rev-vdW-DF2 gives the reaction Ti(N(CH3)2)N* + H* → TiN* + HN(CH3)2* on N/Ti-terminated TiN(100) (remark: the saddle is only one stage's, and another may be higher; DFT didn't follow the whole path) a Ti-N distance in the transition state (breaking bond) of 2.67 Å, a N-H distance in the transition state (forming bond) of 1.04 Å, a magnitude of the transition state's imaginary frequency (rigid slab) of 158 cm-1, a net Bader charge on the adsorbate in the transition state of -0.11 e and a zero-point correction to the forward barrier of 0.17 eV.
rev-vdW-DF2 predicts that the reaction Ti(CH3NCH2)(N(CH3)2)3* → Ti(N(CH3)2)3* + CH3NCH2* on Si-terminated C49-TiSi2(021) (axes a < c < b) (remark: the saddle has no imaginary mode on a rigid slab; the barrier may be too low, as DFT didn't follow the whole path) has a Ti-N distance in the transition state (breaking bond) of 3.13 Å, a net Bader charge on the adsorbate in the transition state of -1.60 e and a zero-point correction to the forward barrier of -0.02 eV.